DFT results

RPBE on rescaled r2SCAN geometries run on Cu (space group Fm-3m, No. 225), N_i–P_Cu defect pair, supercell of 108 sites, d_pair = 1.67 Å, no host neighbors in common, CN(N–Cu) = 4 (remark: not checked against measurements) finished: binding energy of the complex (positive if association is favoured) = 0.513 eV